## cubic In<sub>4</sub>GeS<sub>4</sub>(110) surface [Pa-3], terminated by a half layer of In<sub>2</sub>Ge<sub>2</sub>S<sub>2</sub> over In, from the bulk band edges
DFT (r2SCAN) results
ionization energy: 6.07 eV

## rhombohedral Ba<sub>2</sub>SrTeO<sub>6</sub>(0001) surface [R-3], terminated by a half layer of Sr over Ba, from the bulk band edges
hybrid DFT (HSE06) results
ionization energy: 4.11 eV

## cubic LiZnN(311) surface [F-43m], terminated by a half layer of Li over Zn, from the bulk band edges
hybrid DFT (HSE06) results
ionization energy: 3.80 eV

## triclinic CuNi<sub>9</sub>O<sub>10</sub>(10-3) surface [P-1], terminated by CuNi<sub>9</sub>O<sub>10</sub> over CuNi<sub>9</sub>O<sub>10</sub>, from the bulk band edges
r2SCAN+U results
ionization energy: 4.25 eV

## monoclinic BiSnBS<sub>4</sub>(10-1) surface [P2<sub>1</sub>], terminated by SnS over 2 S, from the bulk band edges
r2SCAN+rVV10 results
ionization energy: 5.31 eV

## tetragonal PtS(001) surface, terminated by a half layer of Pt over S, from the bulk band edges
DFT (r2SCAN) results
ionization energy: 5.95 eV

## orthorhombic BaGa<sub>2</sub>Se<sub>4</sub>(001) surface [Cccm], terminated by a half layer of Ba over Se, from the bulk band edges
hybrid DFT (HSE06) results
ionization energy: 4.58 eV

## triclinic MgV<sub>4</sub>O<sub>10</sub>·4H<sub>2</sub>O(101) surface [P-1], terminated by OH over H, from the bulk band edges
r2SCAN+U results
ionization energy: 5.76 eV